Simulation summary

r2SCAN on r2SCAN+rVV10 geometries run on amorphous ZrO2, reaction Zr-O + CH3OH → Zr-OCH3 + H-O of one molecule with one Zr-O bond, mean over 3 typical bonds (remark: the same calculation in r2SCAN+rVV10 missed its lab check on reaction energies; a learned potential made the glass; the search is unsure in glasses with a metal; many such bonds gave no path; at some sites the attacked bond doesn't fully break) finished: ΔE_rxn (vs. free molecule + empty glass, negative = favourable) = 2.74 eV
rev-vdW-DF2//r2SCAN+rVV10 run on hydroxylated hexagonal-phase La2O3 (0001) (OH coverage = 10.0 nm⁻²), reaction O-H* + O-AlMe2* → (O)2AlMe* + CH4 (later ligand exchange; following O-H* + AlMe3 → O-AlMe2* + CH4; the grafted Al is bonded to one O and one OH of the surface), surface cell area 1.20 nm² (remark: not checked against measurements) finished: reaction energy to separated products at the most favourable site found = -0.55 eV
HSE06-D3(BJ)//r2SCAN+rVV10 run on amorphous SiO2 with 4.1 F per nm², etch step (*O)SiF3 + CF2(g) → SiF3-CF2-*O (CF2 inserting into the Si-O back bond; once the site has reacted with 2 HF), at a site with one Si that starts bonded to F at 1.56, F at 1.57, F at 1.57 and O at 1.60 Å, whose 1.60 Å bond breaks, 1.45 nm² cell (remark: not checked against measurements; an adsorbed atom ends beneath the surface; one patch of a glass that a learned potential made; one site of one small amorphous model; the surface is metastable, as it has a lower form) finished: reaction energy at the most favourable site found (product relative to separated reactants) = -1.03 eV
rev-vdW-DF2//r2SCAN+rVV10 run on bare Ge(111), with adatoms and rest atoms (2×2), etch step ClF3(g) → ClF (near the surface, with no covalent bond to it) + 2 F (each on 1 Ge) (ClF3 breaking its Cl-F bond), 1.66 nm² supercell (remark: not checked against measurements) finished: reaction energy from separated reactants to product = -5.24 eV
r2SCAN+rVV10//rev-vdW-DF2 run on CH2CH_ads → C2H2_ads + H_ads on aluminum-terminated Ni2Al3(10-11) (remark: not checked against measurements) finished: surface reaction energy ΔE, each adsorbate in its own cell = -0.28 eV
HSE06-D3(BJ)//r2SCAN+rVV10 run on fluorinated monoclinic HfO2(-111), with 18.3 F per nm², ligand transfer F* + CCl4 → Cl* + CFCl3, which hands Cl to a top Hf atom (originally bonded to 5 F and 3 O), 1.31 nm² cell (remark: not checked against measurements; other bonds change too; the product has a lower form; the starting site has a lower form; the surface is metastable, as it has a lower form) finished: reaction energy from the separated reactants to the separated products = 0.91 eV, product desorption energy = 0.55 eV
optB88-vdW//rev-vdW-DF2 run on reaction Al(EtCp)(CH3)* → Al(EtCp)* + CH3* on Al-terminated NiAl(100) (remark: this method puts whole depositions too far uphill; an adsorbate's ring lies on the surface, and has nearly left its metal) finished: surface reaction energy ΔE, each adsorbate in its own cell = -0.33 eV
rev-vdW-DF2 run on RuCl2(CO)* → RuCl(CO)* + Cl* on Al/Ru-terminated RuAl(110) (remark: this method puts whole depositions too far uphill) finished: surface reaction energy ΔE, each adsorbate in its own cell = -0.16 eV
RPBE//r2SCAN+rVV10 run on hydroxylated anatase TiO2(001), with 4.7 terminal OH per nm², reaction O-H* + O-Ti(OtBu)3* → (O)2Ti(OtBu)2* + tBuOH (later ligand exchange; following O-H* + Ti(OtBu)4 → O-Ti(OtBu)3* + tBuOH; the grafted Ti is bonded to one O and one OH of the surface), 1.28 nm² cell (remark: not checked against measurements) finished: ΔE_rxn (separated products) = 0.20 eV, reaction energy to separated products at the most favourable site found = -0.56 eV, surface reaction energy excluding product desorption = 0.19 eV, desorption energy of the gaseous product = 0.01 eV
PBE0-D3(BJ) on r2SCAN+rVV10 geometries run on H-containing amorphous SiOCN (11 at.% H, simulated as Si40O40N18C10H14), reaction Si-O + HCl → Si-Cl + H-O of one molecule with one Si-O bond, for one 1.62 Å Si–O bond selected for low transition-state energy, attacked Si coordinated by 3 O and 1 N, leaving O by 2 Si, Si–O–Si angle 111° (remark: the same calculation in r2SCAN+rVV10 missed its lab check on reaction energies; the glass is a bond-switching model; the attacked bond doesn't fully break) finished: ΔE_rxn (vs. free molecule + empty glass, negative = favourable) = 0.03 eV
RPBE//rev-vdW-DF2 run on reaction ZrF4* + AlH2* → AlH2F* + ZrF3* on D0₂₃-structured ZrAl3(110) with Al termination (remark: this method puts whole depositions too far uphill) finished: surface reaction energy ΔE, each adsorbate in its own cell = 0.29 eV
rev-vdW-DF2//r2SCAN+rVV10 run on otherwise clean Si(001)-2×1 with one P atom occupying the closest equivalent top site that is not bonded to the site, reaction SiH2Cl* → SiHCl* + H* (decomposition of an adsorbed fragment; the group's H moves to a surface Si atom that is three or more bonds from its site, and its Si atom bonds to a surface Si atom that is two bonds from its site) at the two atoms of one dimer (Si-SiH2Cl and Si-Cl), surface cell area 2.36 nm² (remark: not checked against measurements; a bare dimer is flat rather than buckled in some state; the reference surface relaxed to a lower form) finished: Δ_rE = -0.26 eV, ΔE_rxn, product at the best site found = -0.74 eV
rev-vdW-DF2 run on the reaction MoF5* + Si* → MoF4* + SiF* on Si-terminated Mo5Si3(110) (remark: this method puts whole depositions too far uphill) finished: surface reaction energy ΔE, each adsorbate in its own cell = -0.66 eV
optB88-vdW//rev-vdW-DF2 run on elementary step *Hf(NH)F4 → *Hf(HF)NF3 on the Hf/N-terminated (100) surface of HfN (remark: this method puts whole depositions too far uphill) finished: surface reaction energy ΔE, each adsorbate in its own cell = 2.73 eV
optB88-vdW//rev-vdW-DF2 run on Si(CH3)3(OH)* → Si(CH3)3* + OH* on W(110) (remark: not checked against measurements) finished: surface reaction energy ΔE, each adsorbate in its own cell = -0.43 eV
rev-vdW-DF2//r2SCAN+rVV10 run on H-terminated Ge(001)-(2×1) except at the reaction site, reaction H* + Cl* → HCl(g) (recombinative desorption) at neighbouring atoms of two dimers in one row (Ge-H and Sn-Cl), surface cell area 2.56 nm² (remark: not checked against measurements) finished: ΔE_rxn (separated products) = 1.69 eV
r2SCAN on r2SCAN+rVV10 geometries run on vitreous La2Hf2O7, reaction Hf-O + H2O → Hf-OH + H-O of one molecule with one Hf-O bond, attack on Hf with 6 O ligands, at one bond of length 2.03 Å selected for a low TS, leaving O attached to 1 Hf and 3 La at 87°, 95° and 96° relative to the bond (remark: the same calculation in r2SCAN+rVV10 missed its lab check on reaction energies; a learned potential made the glass; other bonds change too; the search is unsure in glasses with a metal; the molecule falls apart with no barrier; the attacked bond doesn't fully break; the energy may include a settling of the glass) finished: ΔE_rxn (vs. free molecule + empty glass, negative = favourable) = -0.34 eV
r2SCAN+rVV10 run on bare β-Si3N4(10-10), etch step ClF3(g) → ClF2 (on 2 N) + F (on 1 Si), with the surface's N-Si and N-Si parted (ClF3 breaking its Cl-F bond), 1.32 nm² cell (remark: not checked against measurements) finished: reaction energy from separated reactants to product = -5.61 eV
rev-vdW-DF2 run on the reaction SiC(CH3)(NCH3)2* → Me-amd* + Si* on Co(0001), Me-amd: N,N'-dimethylacetamidinate (remark: not checked against measurements) finished: surface reaction energy ΔE, each adsorbate in its own cell = -0.90 eV
optB88-vdW//rev-vdW-DF2 run on surface reaction RhCl(CO)2* + Al* ⟶ Rh(CO)2* + AlCl* on the Rh(100) slab (remark: this method puts whole depositions too far uphill) finished: surface reaction energy ΔE, each adsorbate in its own cell = -0.63 eV
RPBE//rev-vdW-DF2 run on O2* splitting into 2 O* on Ru(10-15) precovered with 1.2 dmbd per nm², 1.69 nm² cell, dmbd: 2,3-dimethylbutadiene (remark: not checked against measurements; an adsorbed state may be short-lived; it may split as it lands) finished: surface reaction energy ΔE, each adsorbate in its own cell = -3.54 eV
r2SCAN+rVV10//rev-vdW-DF2 run on reaction C2H2* → 2 CH* on Al/Cu-terminated η2-CuAl(001) (axes b < c < a) (remark: not checked against measurements) finished: surface reaction energy ΔE, each adsorbate in its own cell = 0.04 eV
optB88-vdW//rev-vdW-DF2 run on surface reaction CH3CH(CH3)O_ads → CH3CH(CH2)O_ads + H_ads on C54-type TiSi2(131) terminated by both Si and Ti atoms (axis convention a < b < c) (remark: not checked against measurements) finished: surface reaction energy ΔE, each adsorbate in its own cell = 0.26 eV
HSE06-D3(BJ)//r2SCAN+rVV10 run on hydroxylated α-Al2O3(0001) surface bearing 15.3 bridging OH per nm², reaction O-H* + O-Ga(OH)2* → (O)2Ga(OH)* + H2O (condensation; following O-H* + GaMe3 → O-GaMe2* + CH4 and then O-GaMe2* + H2O → O-GaMe(OH)* + CH4 and then O-GaMe(OH)* + H2O → O-Ga(OH)2* + CH4; the grafted Ga is bonded to one O and one OH of the surface), 1.37 nm² surface cell (remark: not checked against measurements) finished: reaction energy to the separated products = 1.14 eV, reaction energy to the infinitely separated products, at the most favorable site found = 0.27 eV, surface reaction energy before desorption of the gaseous product = 0.35 eV, desorption energy of the gas-phase product = 0.79 eV